1. the reaction Ta(CH3OH)(CH3O)(NH)* → Ta(CH3O)(NH)* + CH3OH* on N-terminated ε-TaN(10-11): harmonic transition-state theory on optB88-vdW//rev-vdW-DF2 (remark: the same calculation in rev-vdW-DF2 missed its lab check on barriers) lg(k_fwd/s⁻¹) at 200 °C 7.2, lg(k_fwd/s⁻¹) at 300 °C 8.4, lg(k_fwd/s⁻¹) at 400 °C 9.3, log₁₀(k_−1/s⁻¹), reverse step, per site with θ = 1 for each reacting adsorbate, T = 300 °C 4.0
2. the reaction SiCl* → Cl* + Si* on Si-terminated hexagonal MoSi2(10-11): harmonic transition-state theory on r2SCAN+rVV10//rev-vdW-DF2 (remark: the same calculation in rev-vdW-DF2 missed its lab check on barriers) lg(k_fwd/s⁻¹) at 200 °C 3.7, lg(k_fwd/s⁻¹) at 300 °C 5.2, lg(k_fwd/s⁻¹) at 400 °C 6.3, log₁₀(k_−1/s⁻¹), reverse step, per site with θ = 1 for each reacting adsorbate, T = 300 °C 2.9
3. loss of one H atom from adsorbed Mo(CH2CHCH2)2 to the Mo(110) surface, leaving Mo(CH2CHCH2)(CH2CHCH)* and H*: harmonic transition-state theory on RPBE//rev-vdW-DF2 lg(k_fwd/s⁻¹) at 200 °C 7.5, lg(k_fwd/s⁻¹) at 300 °C 8.6, lg(k_fwd/s⁻¹) at 400 °C 9.3, log₁₀(k_−1/s⁻¹), reverse step, per site with θ = 1 for each reacting adsorbate, T = 300 °C 5.4
4. the reaction Si(CH3)(OC(CF3)(CHC(CF3)(O)))* → SiOC(CF3)(CHC(CF3)(O))* + CH3* on Cu(111): harmonic transition-state theory on RPBE//rev-vdW-DF2 lg(k_fwd/s⁻¹) at 200 °C -3.2, lg(k_fwd/s⁻¹) at 300 °C -0.4, lg(k_fwd/s⁻¹) at 400 °C 1.5, log₁₀(k_−1/s⁻¹), reverse step, per site with θ = 1 for each reacting adsorbate, T = 300 °C 10.4
5. splitting of CHCHCHCHC* into co-products CHCHCHC* and CH* on the (111) face of rhodium: harmonic transition-state theory on r2SCAN+rVV10//rev-vdW-DF2 (remark: the same calculation in rev-vdW-DF2 missed its lab check on barriers; the slab's lower magnetic state isn't used) lg(k_fwd/s⁻¹) at 200 °C 1.2, lg(k_fwd/s⁻¹) at 300 °C 3.3, lg(k_fwd/s⁻¹) at 400 °C 4.8, log₁₀(k_−1/s⁻¹), reverse step, per site with θ = 1 for each reacting adsorbate, T = 300 °C 1.9
6. conversion of adsorbed WCl5 and adsorbed silicon into adsorbed WCl4 and adsorbed SiCl on W(110): harmonic transition-state theory on RPBE//rev-vdW-DF2 (remark: a lower minimum lies just before the saddle; only an estimate, as no saddle converged) base-10 logarithm of the per-site forward rate constant in s⁻¹ at 200 °C and unit coverages 3.6, base-10 logarithm of the per-site forward rate constant in s⁻¹ at 300 °C and unit coverages 5.2, base-10 logarithm of the per-site forward rate constant in s⁻¹ at 400 °C and unit coverages 6.4
7. elementary step AlBrI* → AlI* + Br* on the Al-terminated (110) surface of γ-TiAl: harmonic transition-state theory on r2SCAN+rVV10//rev-vdW-DF2 (remark: the same calculation in rev-vdW-DF2 missed its lab check on barriers; the slab's lower magnetic state isn't used) lg(k_fwd/s⁻¹) at 200 °C 8.8, lg(k_fwd/s⁻¹) at 300 °C 9.4, lg(k_fwd/s⁻¹) at 400 °C 9.9, log₁₀(k_−1/s⁻¹), reverse step, per site with θ = 1 for each reacting adsorbate, T = 300 °C 11.4
8. reaction dmap* + O* → CH3N(CH2)CH2CH(CH3)O* + OH* on Ni(111), dmap: 1-dimethylamino-2-propoxide: harmonic transition-state theory on RPBE//rev-vdW-DF2 base-10 logarithm of the per-site forward rate constant in s⁻¹ at 200 °C and unit coverages -3.1, base-10 logarithm of the per-site forward rate constant in s⁻¹ at 300 °C and unit coverages -0.3, base-10 logarithm of the per-site forward rate constant in s⁻¹ at 400 °C and unit coverages 1.7, log₁₀(k_−1/s⁻¹), reverse step, per site with θ = 1 for each reacting adsorbate, T = 300 °C 3.1